1. CoCuAl intermetallic in F4̄3m, (110) surface plane, 9.7 Å thin film: PBEsol E_surf 1.5 J/m^2
2. 2H-Ag, (0001) surface plane, 11.8 Å thin film: vdW-DF-C09 E_surf 1.3 J/m^2; vs observed: Ag (Fm-3m): mean surface energy = 1.14 J/m² (crystal-vapor)
3. BeHg₂Zn intermetallic in P2₁, (001) surface plane, 12.6 Å thin film: PBEsol E_surf 0.4 J/m^2
4. wurtzite AlN in P63mc, (10-10) surface, 16.2 Å film: PBE (remark: doubtful: it includes the strain energy of another functional's geometry) E_surf 2.2 J/m^2
5. lithium gallium germanide LiGaGe in P6₃mc, (112̄0) surface plane, 8.4 Å thin film: PBEsol E_surf 0.8 J/m^2
6. TiTaS2 in Imm2, (100) surface, 4.9 Å film: PET-MAD-S 1.6 (machine-learned potential) E_surf 1.4 J/m^2
7. hafnium titanium oxide HfTiO₄ in P2₁/m, (010) surface plane, 5.8 Å thin film: PBEsol E_surf 0.4 J/m^2
8. tantalum oxide Ta₂O₅ in Cmmm, (010) surface plane, 6.6 Å thin film: LAK (remark: doubtful: it includes the strain energy of another functional's geometry) E_surf 0.8 J/m^2